First-principles data

crystal & space group & functional & elastic constant (C11) [GPa] & elastic constant (C12) [GPa] & elastic constant (C13) [GPa] & elastic constant (C33) [GPa] & elastic constant (C44) [GPa] & elastic constant (C66) [GPa] \\
\hline
Nb5Rh4Pd & P4/mmm & r2SCAN & 379 & 126 & 167 & 380 & 109 & 25.5 \\